First-principles data

r2SCAN predicts that the (001) face of Mo₂BC in Cmcm (slab thickness = 9.1 Å) has a near-Fermi-level density of states (DOS, window half-width ≈ 0.2 eV) of 0.486 states/eV per atom.